Computed values

We ran r²SCAN on Pd_C in C [No. 227] (charge state +2) and found that its Pd off-centering distance d_off is 0.00 Å.